DFT results

reaction Ru(CH2CHCH2)2(cod)(g) + 14 O2(g) → Ru(s) + 14 CO2(g) + 11 H2(g), cod: 1,5-cyclooctadiene by rev-vdW-DF2 (remark: this method missed its lab check, putting depositions too far uphill) -> electronic reaction energy ΔE_r -54.74 eV, reaction free energy at 200 °C with each gas at 1 bar -62.20 eV, reaction free energy at 300 °C with each gas at 1 bar -63.41 eV, reaction free energy at 400 °C with each gas at 1 bar -64.66 eV
InGaZnO4 (P2/m), N on O's site next to interstitial H, Ga and Zn ordered in rows, charge 0, Cs symmetry by r2SCAN -> H...O separation between the hydrogen of the defect and the closest acceptor it points towards 2.049 Å, N–H bond length at the defect 1.013 Å, total spin magnetic moment 0 Bohr magnetons
gas-phase reaction CH3NHCN → CH2NCN + H2 by RPBE//PBE0-D3(BJ) (remark: not checked against measurements) -> heat of reaction, ΔH, at 298 K 98.7 kJ/mol
amorphous Al2O3 network, reaction Al-O + CH3OH → Al-OCH3 + H-O of one molecule with one Al-O bond, at one representative 1.81 Å Al–O bond, attacked Al coordinated by 4 O, leaving O by 4 Al at 105°, 106° and 109° to that bond by PBE0-D3(BJ) on r2SCAN+rVV10 geometries (remark: a learned potential made the glass; a higher saddle may lie on the way) -> calculated Γ-point band gap of the cell at the transition state 6.00 eV